[DFT (r2SCAN)] Mg₂Pd₆Au (#136): density of states at the Fermi level = 0.43 per eV per atom